Computed values

1. NiPd₃Mn₄ [Fmmm]: DFT-PBEsol (remark: doubtful: a reported test of magnetic order or of stability may not show what is said of it) magnetic moment per atom 2.2 μB per atom
2. Co₃Fe₄ [I4/mmm], (101) face, film 8.3 angstroms in thickness: optPBE-vdW magnetic moment per atom 2.3 μB per atom
3. PdEuP [P6₃/mmc], (112̄0) face, film 8.2 angstroms in thickness: DFT-PBEsol magnetic moment per atom 2.1 μB per atom
4. Sc3RhCo2 [P4/mmm]: N12 magnetic moment per atom 0.0 μB per atom
5. Ni₃PtCo₄ [R3m], (112̄0) face, film 5.1 angstroms in thickness: DFT-r2SCAN magnetic moment per atom 1.3 μB per atom
6. VSe5 [Cmcm], sheet, 1 layer: rVV10 magnetic moment per atom 0.2 μB per atom
7. Pt₂FeTa [I4/mmm], (100) face, film 3.8 angstroms in thickness: v2-sregTM magnetic moment per atom 0.6 μB per atom
8. Ba3Hf2MnO9 [P-3m1]: DFT-HSE06 magnetic moment per atom 0.2 μB per atom